PtSnSe<sub>4</sub> in P2<sub>1</sub>/m, nanosheet, 2 monolayers / DFT-LDA / ionisation energy 5.67 eV
ZnMgSe<sub>2</sub>(11-20) slab in P3m1, 10.4 Å thin film / DFT (PBE) / ionisation energy 5.96 eV
InNbO4 in P2/c, (001) surface, 7.7 Å film / HSE03 / ionisation energy 7.47 eV
Li<sub>2</sub>CaSiO<sub>4</sub> (lithium calcium silicate) in I-42m, (100)-oriented surface, 7.6 Å thin film / r2SCAN meta-GGA / ionisation energy 7.22 eV